Computed values

HSE06 on r2SCAN geometries gives B_i at the undissociated 60° dislocation core in cubic Si (space group Fd-3m) (Burgers vector 1/2⟨110⟩, line along ⟨110⟩, glide plane (111), core structure: glide set, with a 5/7 ring and its core atoms paired along the line, one defect per 15.4 Å of line) (remark: the same calculation in r2SCAN missed its lab check) a segregation energy from the bulk (charge state +1) to the dislocation core (charge state -1), Fermi level at mid-gap, sign chosen so that positive means attraction of 2.19 eV, a defect–dislocation binding energy for q = +1, positive for attraction of 1.81 eV and a defect–dislocation binding energy for q = -1, positive for attraction of 2.82 eV.

HSE06 on r2SCAN geometries predicts that Si_As at the As core of the Frank partial bounding an intrinsic stacking fault in cubic GaAs (space group F-43m) (b = 1/3⟨111⟩, line direction ⟨110⟩, stacking fault on (111), lowest-energy core structure found, one defect per 16.0 Å of dislocation line) (remark: the same calculation in r2SCAN missed its lab check in Si; includes the potential of a charged line, which depends on the cell) has a defect–dislocation binding energy for q = -1, positive for attraction of 0.58 eV.

r2SCAN meta-GGA gives hydrogen interstitial at the 30-degree C-core basal-plane Shockley partial in hexagonal SiC (space group P6_3mc) (4H polytype, Burgers vector 1/3⟨1-100⟩, line along ⟨11-20⟩, glide plane (0001), core structure: glide set, with its core atoms paired along the line, one defect per 12.3 Å of line) (remark: this method missed its lab check in Si; the core shifts or is rebuilt, so it depends on the defects' spacing) a segregation energy from the bulk (charge state +1) to the dislocation core (charge state 0), Fermi level at mid-gap, sign chosen so that positive means attraction of 2.88 eV, a defect–dislocation binding energy for q = 0, positive for attraction of 3.46 eV and a defect–dislocation binding energy for q = -1, positive for attraction of 2.95 eV.

RPBE on PBEsol geometries predicts that H on an interstitial site at the 1/2⟨111⟩ dislocation of screw character in cubic Mo (space group Im-3m) (b = 1/2⟨111⟩, line direction ⟨111⟩, defect spacing of 8.1 Å along the line) (remark: the same calculation in r2SCAN missed its lab check in other metals) has a defect–dislocation interaction energy, with attraction counted as positive of 0.43 eV.